Computed values

We ran Boltzmann transport at a constant relaxation time (r2SCAN's bands fitted to HSE06's, with spin-orbit coupling) on ordered Mg3As1.5P0.5 (space group P-3m1, no. 164) (temperature: 900, bands: hse06, doping: 19) and found that its Seebeck coefficient with 10¹⁹ electrons per cm³ at 900 K from the bands alone is -473 μV/K, its conductivity mass with 10¹⁹ electrons per cm³ at 900 K is 0.33 mₑ, its complexity factor with 10¹⁹ electrons per cm³ at 900 K is 8.0, its peak power factor with electrons at 900 K for 10 fs is 106.4 μW/(cm K²), its peak power factor with electrons at 900 K for 10 fs along the best axis is 126.0 μW/(cm K²) and its ratio of the best axis's peak power factor with electrons at 900 K to the worst axis's at that doping is 1.8.
We ran Boltzmann transport at a constant relaxation time (r2SCAN's bands fitted to HSE06's, with spin-orbit coupling) on AgGa3Sb2Te2 (space group P-4m2) (temperature: 900, bands: hse06, doping: 19) and found that its Seebeck coefficient with 10¹⁹ electrons per cm³ at 900 K from the bands alone is -252 μV/K, its conductivity mass with 10¹⁹ electrons per cm³ at 900 K is 0.15 mₑ, its complexity factor with 10¹⁹ electrons per cm³ at 900 K is 1.9, its peak power factor with electrons at 900 K for 10 fs is 37.8 μW/(cm K²), its peak power factor with electrons at 900 K for 10 fs along the best axis is 51.2 μW/(cm K²) and its ratio of the best axis's peak power factor with electrons at 900 K to the worst axis's at that doping is 3.8.
We ran Boltzmann transport at a constant relaxation time (r2SCAN's bands fitted to HSE06's, with spin-orbit coupling) on PbSn3Se4 (space group P21/m) (temperature: 900, bands: hse06, doping: 19) and found that its Seebeck coefficient with 10¹⁹ electrons per cm³ at 900 K from the bands alone is -436 μV/K, its conductivity mass with 10¹⁹ electrons per cm³ at 900 K is 0.32 mₑ, its complexity factor with 10¹⁹ electrons per cm³ at 900 K is 5.4, its peak power factor with electrons at 900 K for 10 fs is 68.2 μW/(cm K²), its peak power factor with electrons at 900 K for 10 fs along the best axis is 152.5 μW/(cm K²) and its ratio of the best axis's peak power factor with electrons at 900 K to the worst axis's at that doping is 6.9.
When Na6LaSb3 (space group R-3m, no. 166) (temperature: 900, bands: hse06, doping: 19) is calculated with Boltzmann transport at a constant relaxation time (r2SCAN's bands fitted to HSE06's, with spin-orbit coupling), the Seebeck coefficient with 10¹⁹ electrons per cm³ at 900 K from the bands alone is -487 μV/K, the conductivity mass with 10¹⁹ electrons per cm³ at 900 K is 0.64 mₑ, the complexity factor with 10¹⁹ electrons per cm³ at 900 K is 3.7, the peak power factor with electrons at 900 K for 10 fs is 55.0 μW/(cm K²), the peak power factor with electrons at 900 K for 10 fs along the best axis is 79.7 μW/(cm K²) and the ratio of the best axis's peak power factor with electrons at 900 K to the worst axis's at that doping is 11.9.
We ran Boltzmann transport at a constant relaxation time (r2SCAN's bands fitted to HSE06's, with spin-orbit coupling) on Ca7Sn2Bi2 (space group R-3m) (temperature: 900, bands: hse06, doping: 19) and found that its Seebeck coefficient with 10¹⁹ electrons per cm³ at 900 K from the bands alone is -453 μV/K, its conductivity mass with 10¹⁹ electrons per cm³ at 900 K is 0.92 mₑ, its complexity factor with 10¹⁹ electrons per cm³ at 900 K is 1.5, its peak power factor with electrons at 900 K for 10 fs is 24.7 μW/(cm K²), its peak power factor with electrons at 900 K for 10 fs along the best axis is 36.5 μW/(cm K²) and its ratio of the best axis's peak power factor with electrons at 900 K to the worst axis's at that doping is 26.2.
When Pd3SnO8 (space group P21/c, no. 14) (temperature: 900, bands: hse06, doping: 19) is calculated with Boltzmann transport at a constant relaxation time (r2SCAN's bands fitted to HSE06's, with spin-orbit coupling), the Seebeck coefficient with 10¹⁹ electrons per cm³ at 900 K from the bands alone is -600 μV/K, the conductivity mass with 10¹⁹ electrons per cm³ at 900 K is 1.61 mₑ, the complexity factor with 10¹⁹ electrons per cm³ at 900 K is 3.3, the peak power factor with electrons at 900 K for 10 fs is 72.7 μW/(cm K²), the peak power factor with electrons at 900 K for 10 fs along the best axis is 117.6 μW/(cm K²) and the ratio of the best axis's peak power factor with electrons at 900 K to the worst axis's at that doping is 7.5.
When CuAu3Ga2Al2Te8 (space group P-4) (temperature: 900, bands: hse06, doping: 19) is calculated with Boltzmann transport at a constant relaxation time (r2SCAN's bands fitted to HSE06's, with spin-orbit coupling), the Seebeck coefficient with 10¹⁹ electrons per cm³ at 900 K from the bands alone is -208 μV/K, the conductivity mass with 10¹⁹ electrons per cm³ at 900 K is 0.16 mₑ, the complexity factor with 10¹⁹ electrons per cm³ at 900 K is 1.0, the peak power factor with electrons at 900 K for 10 fs is 19.0 μW/(cm K²), the peak power factor with electrons at 900 K for 10 fs along the best axis is 25.4 μW/(cm K²) and the ratio of the best axis's peak power factor with electrons at 900 K to the worst axis's at that doping is 2.7.